Computed values

ωB97X-D3(BJ) predicts that the reactant complex of the gas-phase oxygen transfer Co(CO)2(NO) + N2O → CoO(CO)2(NO) + N2 (spin-zero state) (remark: spin-contaminated) has a length of the N–O bond that is cleaved in the reaction of 1.18 Å, a Mayer bond order of the N–O bond broken in the reaction of 1.86, a d(Co–O) for the bond formed by the reaction of 4.34 Å and a Mayer bond order of the new Co–O bond made by the reaction of 0.00.
ωB97X-D3(BJ) gives the vapor-phase conversion of Co(CO)₂(NO) and N₂O to CoO(CO)₂(NO) and N₂ via oxygen transfer a length of the reacting N–O bond in the second reactant of 1.18 Å, a Mayer bond order in reactant 2 of the N–O bond involved in the reaction of 1.74 and a Hirshfeld charge q(N) at the reaction centre of the second reactant of 0.22 e.
ωB97X-D3(BJ) gives gaseous N(OH)⁻ (doublet, anion of: hydroxonitrogen) (remark: more diffuse functions might bind the anion more; the ion is at best metastable) a d(N–O) of 1.441 Å.
ωB97X-D3(BJ) gives the transition state of the gas-phase oxygen transfer RhCl3 + N2O → RhOCl3 + N2 (singlet path) a breaking N–O bond length of 1.65 Å, a N–O Mayer BO (bond being broken) of 0.45, a bond-forming Rh···O distance of 1.85 Å and a Mayer bond index for the forming Rh-O bond of 0.93.